crystal	system	theory	calculated smallest direct gap [eV]
SeZn	(10-10)-cut slab, thickness of about 10 Å, with substitution of the outermost Se by Te	PBE0@PBE	2.647